Calculated properties

AuInGeSe2S2 [C2], +0.8% uniaxial strain along [100] by LDA -> mean electron effective mass 0.11 m_e